DFT results

Within r2SCAN, Cd2Ni2SnSbO8 (space group P2/m) is found to have a theoretical density of 6.60 g/cc, a formation energy ΔE$_{cp}$ relative to the most competing phases of 74 meV atom⁻¹, an atomisation energy per atom of 4.23 eV per atom and a total DOS at the Fermi energy of 0.02 per eV per atom.

Within r²SCAN+rVV10, Ag$_3$ZrTeI$_5$ (space group No. 8) is found to have a theoretical density of 5.67 g/cc, a formation energy ΔE$_{cp}$ relative to the most competing phases of 78 meV atom⁻¹ and an atomisation energy per atom of 3.06 eV per atom.

TaMo2S6 (space group P63/mcm) was studied in r2SCAN, where its theoretical density equals 5.43 g/cc, its formation energy ΔE$_{cp}$ relative to the most competing phases equals 13 meV atom⁻¹, its atomisation energy per atom equals 5.14 eV per atom and its total DOS at the Fermi energy equals 0.37 per eV per atom.

CsZn₂As₂ (space group I4/mmm, no. 139) was studied in r2SCAN, where its theoretical density equals 5.35 g/cc, its formation energy ΔE$_{cp}$ relative to the most competing phases equals 18 meV atom⁻¹, its atomisation energy per atom equals 2.31 eV per atom and its total DOS at the Fermi energy equals 0.27 per eV per atom.

Within r2SCAN, Sr4TiTa3O12 (space group Cmmm) is found to have a theoretical density of 7.32 g/cc, a formation energy ΔE$_{cp}$ relative to the most competing phases of 33 meV atom⁻¹, an atomisation energy per atom of 6.73 eV per atom and a total DOS at the Fermi energy of 0.22 per eV per atom.

trimagnesium diarsenide (space group No. 137) was studied in r²SCAN+rVV10, where its theoretical density equals 3.14 g/cc, its formation energy ΔE$_{cp}$ relative to the most competing phases equals 18 meV atom⁻¹ and its atomisation energy per atom equals 3.08 eV per atom. Measurements on Mg3As2 (cubic, Ia-3) find a density of 3.148 g/cm³ (298 K).

ZrNbCN (space group Pnma) was studied in r2SCAN, where its theoretical density equals 7.47 g/cc, its formation energy ΔE$_{cp}$ relative to the most competing phases equals 29 meV atom⁻¹, its atomisation energy per atom equals 7.39 eV per atom and its total DOS at the Fermi energy equals 0.03 per eV per atom.

Within r2SCAN, Ba$_6$Pb$_{10}$Zr$_5$O$_{16}$Se$_4$S$_6$ (space group No. 139) is found to have a theoretical density of 7.06 g/cc, a formation energy ΔE$_{cp}$ relative to the most competing phases of 26 meV atom⁻¹ and an atomisation energy per atom of 5.33 eV per atom.